Compound	Space group	System	Functional	Result
rhombohedral Ba2PtGa	R3m	-	r2SCAN meta-GGA	density of states within about 0.2 eV of the Fermi energy 1.031 states/eV per atom
monoclinic SrZnP	C2/m	-	r2SCAN meta-GGA	volume per atom 23.6 Å³ per atom
rhombohedral Ge2Sb2S2Te3	R3m	-	rVV10	formation enthalpy -0.15 eV atom⁻¹
Ag2CuSbTe4	I-42m	-	PBEsol+D3(BJ)	density of states within about 0.2 eV of the Fermi energy 0.444 states/eV per atom
rhombohedral LiLaTe2	R-3m	-	DFT-LDA	hole conductivity effective mass (directional harmonic mean) 0.589 m0
monoclinic ordered Ta0.5Nb0.5GeSi	C2/m	-	HSE06 hybrid DFT	formation enthalpy -0.36 eV atom⁻¹
orthorhombic BaLaAgS3	Cmcm	uniaxial strain ε = +3% along [001]	HSE06 hybrid DFT	volume per atom 26.8 Å³ per atom
orthorhombic SrO4Br2	Ccce	-	MACE-MPA-0+D3(BJ) (machine-learned potential)	lowest optical-branch frequency at the BZ center (negative for an imaginary mode) 69.92 1/cm